| Crystal | System | Method | Remark | ⁶⁷Zn quadrupolar coupling constant C_Q [MHz] | Electric field gradient asymmetry parameter |
|---|---|---|---|---|---|
| low-density non-crystalline InGaZnO4 (mass density 5.53 g/cm³) | Zn atom (bonded to 4 O at 1.89 to 2.01 Å), pristine structure from quench run 4 | r2SCAN | such values missed their lab check; a learned potential made the glass | -19.4 | 0.86 |